compound; case; functional; remark; X-ray absorption cross-section σ at O K-edge peak 1 of 3 [Mb]; σ_peak (O K-edge, 2nd of 3 peaks) [Mb]; absolute height of the 3rd of 3 oxygen K-edge absorption peaks [Mb]
amorphous InGaZnO4 with a low mass density of 5.24 g cm⁻³; O atom (neighbours Ga at 1.79 Å (which has 4 O), Zn at 1.87 Å (4 O), In at 2.15 Å (5 O)), defect-free, quenched sample 6, 1 eV broadening, energy scale calibrated to ZnO's measured peak; LAK with a full core hole on r2SCAN geometries; "not checked against measurements; a learned potential made the glass"; 1.05; 0.56; 0.46